phonons alone in r²SCAN, at 300 K gives Pt3In2Sb (Cmcm) a mean free path of electrons at 300 K in r2SCAN of 11.9 nm.

phonons alone in r²SCAN, at 300 K gives Ti4B4CN (R-3m) a mean free path of electrons at 300 K in r2SCAN of 9.2 nm.

phonons alone in r²SCAN, at 300 K gives ScHfOsIr (F-43m) a mean free path of electrons at 300 K in r2SCAN of 62.5 nm.

phonons alone in r²SCAN, at 300 K gives Pd5TlAs (P4/mmm) a mean free path of electrons at 300 K in r2SCAN of 26.6 nm.

phonons alone in r²SCAN, at 300 K gives α-Rh2As a mean free path of electrons at 300 K in r2SCAN of 23.1 nm.

phonons alone in r²SCAN, at 300 K predicts that Lu2BC2 (I4/mmm) has a mean free path of electrons at 300 K in r2SCAN of 6.8 nm.

phonons alone in r²SCAN, at 300 K gives Sc3Hf3Os4Ir2 (P4/mmm) a mean free path of electrons at 300 K in r2SCAN of 71.1 nm.

phonons alone in r²SCAN, at 300 K gives NiAlSi (F-43m) a mean free path of electrons at 300 K in r2SCAN of 14.2 nm.

phonons alone in r²SCAN, at 300 K predicts that KZr5N6 (P-6m2) has a mean free path of electrons at 300 K in r2SCAN of 3.0 nm.

phonons alone in r²SCAN, at 300 K predicts that Cu2In3Al (P-4m2) has a mean free path of electrons at 300 K in r2SCAN of 18.9 nm.

phonons alone in r²SCAN, at 300 K gives AlB2-type vanadium diboride a mean free path of electrons at 300 K in r2SCAN of 9.6 nm.

phonons alone in r²SCAN, at 300 K gives LiNiAl2 (Fm-3m) a mean free path of electrons at 300 K in r2SCAN of 21.8 nm.

phonons alone in r²SCAN, at 300 K gives SmPd5Au4 (P4/m) a mean free path of electrons at 300 K in r2SCAN of 24.2 nm.

phonons alone in r²SCAN, at 300 K predicts that V2MoH (I-4m2) has a mean free path of electrons at 300 K in r2SCAN of 8.8 nm.

phonons alone in r²SCAN, at 300 K predicts that HoNbB4 (P6/mmm) has a mean free path of electrons at 300 K in r2SCAN of 23.6 nm.

phonons alone in r²SCAN, at 300 K predicts that WPd4 (I4/m) has a mean free path of electrons at 300 K in r2SCAN of 5.5 nm.